Simulation summary

non-crystalline SiO2 with 4.1 surface OH groups per square nanometer, reaction O-H* + HfCl4 → O-HfCl3* + HCl at a full inhibitor layer of butylphosphonic acid (bound by BuPO3H2 + OH* → PC4H10O3* + H2O; 3.4 per nm²), 1.45 nm² cell, gas at 10 Pa | transition-state theory on HSE06-D3(BJ)//r2SCAN+rVV10 (remark: not checked against measurements; an unconfirmed saddle; one patch of a glass that a learned potential made; the slab has a lower form; with estimated vibrations) | log k (base 10, k in s⁻¹) for the surface reaction from the adsorbed state at 250 °C: -11.7
amorphous Si3N4 with 4.3 NH2 and 4.3 NH per 100 Å² of surface, reaction [C11H19O2]* + HfCp(NMe2)3 → NMe2* + [C11H19O2]Hf(C5H5)(NMe2)2 (HfCp(NMe2)3 = (cyclopentadienyl)tris(dimethylamido)hafnium) at a full inhibitor layer of 2,2,6,6-tetramethyl-3,5-heptanedione (enol) (bound by Hthd + NH2* → C11H19O2* + NH3; 1.7 per nm²), 1.16 nm² cell, gas at 10 Pa | transition-state theory on HSE06-D3(BJ)//r2SCAN+rVV10 (remark: not checked against measurements; from a constrained structure, not a true saddle; its edge-sharing tetrahedra may be unusually reactive; one patch of a glass that a learned potential made; the slab has a lower form; with estimated vibrations) | log k (base 10, k in s⁻¹) for the surface reaction from the adsorbed state at 250 °C: -64.5
clean Ru(0001), reaction HfCp(NMe2)3 → Hf(C5H5)(NMe2)2* + NMe2* (HfCp(NMe2)3 = (cyclopentadienyl)tris(dimethylamido)hafnium) at a full inhibitor layer of butylphosphonic acid (bound by BuPO3H2 → PC4H10O3* + ½ H2; 5.7 per nm²), 1.57 nm² cell, gas at 10 Pa | transition-state theory on optB88-vdW//r2SCAN+rVV10 (remark: not checked against measurements; a surface atom is drawn up, over an unknown barrier; from a constrained structure, not a true saddle; the reference layer relaxed to a lower form; the top may be a constrained point on the way into the layer; with estimated vibrations) | log k (base 10, k in s⁻¹) for the surface reaction from the adsorbed state at 250 °C: -52.5
non-crystalline HfO2 with 6.7 surface OH groups per square nanometer, reaction O-H* + HfI4 → O-HfI3* + HI at a full inhibitor layer of ethanol (bound by EtOH + OH* → C2H5O* + H2O; 5.9 per nm²), 1.19 nm² cell, gas at 10 Pa | transition-state theory on rev-vdW-DF2//r2SCAN+rVV10 (remark: not checked against measurements; a lower path may exist; an unconfirmed saddle; one patch of a glass that a learned potential made; with estimated vibrations) | log k (base 10, k in s⁻¹) for the surface reaction from the adsorbed state at 250 °C: 2.4
non-crystalline Ta2O5 with 4.7 surface OH groups per square nanometer, reaction O-H* + MoO2Cl2 → O-MoOCl2(OH)*, 1.27 nm² cell, gas at 10 Pa | transition-state theory on rev-vdW-DF2//r2SCAN+rVV10 (remark: this method missed its lab check on sticking probabilities; a lower path may exist; a proton moves first, over the path's highest saddle; includes a surface proton's move; one patch of a glass that a learned potential made; other bonds change too; the slab has a lower form) | log k (base 10, k in s⁻¹) for the surface reaction from the adsorbed state at 250 °C: 12.6
amorphous Al2O3 with 7.2 OH per nm², reaction Mo(CO)6 → Mo(CO)5* + CO at a full inhibitor layer of methanethiol (bound by MeSH + OH* → CH3S* + H2O; 4.5 per nm²), less one molecule per cell,, 1.11 nm² cell, gas at 10 Pa | transition-state theory on ωB97M-V//r2SCAN+rVV10 (remark: not checked against measurements; from a constrained structure, not a true saddle; one patch of a glass that a learned potential made; the slab has a lower form; with estimated vibrations) | log k (base 10, k in s⁻¹) for the surface reaction from the adsorbed state at 250 °C: -10.4
non-crystalline TiO2 with 4.1 surface OH groups per square nanometer, reaction MoOCl4 → MoOCl3* + Cl*, 1.46 nm² cell, gas at 10 Pa | transition-state theory on rev-vdW-DF2//r2SCAN+rVV10 (remark: this method missed its lab check on sticking probabilities; a lower path may exist; one patch of a glass that a learned potential made) | log k (base 10, k in s⁻¹) for the surface reaction from the adsorbed state at 250 °C: 7.0
clean Cu(111), reaction HfCp(NMe2)3 → C11H22HfN3* + H* (by C-H scission; HfCp(NMe2)3 = (cyclopentadienyl)tris(dimethylamido)hafnium) at a full inhibitor layer of hexanethiol (bound by HexSH → C6H13S* + ½ H2; 6.1 per nm²), 1.48 nm² cell, gas at 10 Pa | transition-state theory on optB88-vdW//r2SCAN+rVV10 (remark: not checked against measurements; a surface atom is drawn up, over an unknown barrier; from a constrained structure, not a true saddle; its electronic state is in doubt; with estimated vibrations) | log k (base 10, k in s⁻¹) for the surface reaction from the adsorbed state at 250 °C: -30.2
clean W(110), reaction [C6H5N]H* + Hf(MeCp)2Me(OMe) → [C6H5N]Hf(MeCp)2(OMe)* + CH4 (Hf(MeCp)2Me(OMe) = methoxo(methyl)bis(methylcyclopentadienyl)hafnium) at a full inhibitor layer of aniline (bound by aniline → C6H6N* + ½ H2; 2.0 per nm²), 1.48 nm² cell, gas at 10 Pa | transition-state theory on rev-vdW-DF2//r2SCAN+rVV10 (remark: not checked against measurements; a spectator ligand has slipped on or left its metal; with estimated vibrations) | log k (base 10, k in s⁻¹) for the surface reaction from the adsorbed state at 250 °C: -0.2